At the r2SCAN level, the Σ7 (321)[-111] symmetric tilt grain boundary in bcc Mo (pulled along its normal at 0 K with the lateral lattice held, 30-site bicrystal 2.7 Å across at its narrowest with boundaries 13 Å apart, 450 eV cutoff, strain counted from the clean bicrystal's length) (remark: not fully relaxed) shows a radius of the largest cavity at a strain of 12%, from its centre to the nearest nucleus of 2.9 Å and a largest lateral slip between neighbouring atoms (at 12% strain) of 1.3 Å.

At the r2SCAN level, an O atom (bonded to 1 In and 1 Ga; to 1 In and 2 Ga without the defect; 1.69 Å from the defect) at an O vacancy holding two H (charge +2; as one H on metal and a hydroxyl; the missing O was bonded to 2 Ga and 1 Zn; nearest metals Ga at 1.8 Å, Ga at 1.9 Å, Zn at 2.1 Å, Ga at 2.5 Å and Ga at 3.7 Å) in amorphous InGaZnO_x (In/Ga/Zn molar ratio 2/1/1) (remark: not checked against measurements; a learned potential made the glass; without the cell's charged background, about 0.2 eV higher per unit of positive charge; with the core hole its sign may differ) shows an initial-state contribution to the O 1s binding energy shift from the average over O atoms in the defect-free film of -0.01 eV and an O 1s binding energy shift without final-state effects, relative to the same atom in the absence of the defect of 0.19 eV.

According to RPBE//r2SCAN+rVV10, the reaction Zr* + 4 F* + Hacac(g) → Zr vacancy + ZrF3(acac)(g) + HF(g) at a top Zr atom (originally bonded to 6 F) on β-ZrF4(-111) (1.80 nm² cell) (remark: r2SCAN+rVV10 missed its lab check on which materials etch) has an energy change of the overall reaction per etched atom of 0.63 eV.

According to PBE0-D3(BJ), gaseous Zr(OH)2 (remark: a ground state's spin is unsure) has an energy of the triplet relative to the singlet of -7.1 kJ mol⁻¹.